{"compound": "α-elemental tin", "space_group": "Fd-3m", "method": "PET-OMAD-S (machine-learned potential)", "bulk modulus B0 [GPa]": 42, "experimental value": "bulk modulus = 42.5 GPa (semiconducting form)"}